Crystal, Symmetry, Theory, Bulk modulus [GPa]
BaPdAlSi2, I4mm, GGA-PBEsol, 82